Simulation summary

Within PET-OMat-S (machine-learned potential), ScInTe₂ (P6̄m2, hexagonal) (superlattice period 4 + 4) is found to have a cell volume per atom of 30 Å3/atom.
Zr₆Ga₂CN (C2/m, monoclinic) (superlattice period 1 + 1) was studied in mTASK, where its near-Fermi-level density of states (DOS, window half-width ≈ 0.4 eV) equals 0.500 states/eV per atom.